N_O point defect close to the interface of amorphous Al2O3 on amorphous InGaZn4O7, layer: amorphous InGaZn4O7, distance from interface 1: 1.0 Å, bonded atoms: 1 Al + 2 Ga + 1 Zn by HISS (remark: one site in one model; a nearby site is lower; a lower state of another sort isn't counted; includes a wider rearrangement of the stack; not converged with the cell's size; an unsure charge correction; the same calculation in HSE06 missed its lab check) → defect level (+5/+2) above EV of a-InGaZn4O7 1.35 eV
Zn_Hf point defect close to the interface of amorphous HfO2 on amorphous InGaZn4O7, 1.0 Å from interface 2 in a-HfO2, coordinated by 7 O by HSE06 (remark: one site in one model; includes a wider rearrangement of the stack; involves a charge at which the stack's own anions bond to each other; not converged with the cell's size; this method missed its lab check) → defect level (+2/0) above EV of a-InGaZn4O7 1.55 eV, (+2/0) charge transition level below the CBM of amorphous InGaZn4O7 0.92 eV, defect level (+2/0) above EV of a-HfO2 1.54 eV, (+2/0) charge transition level below the CBM of amorphous HfO2 4.01 eV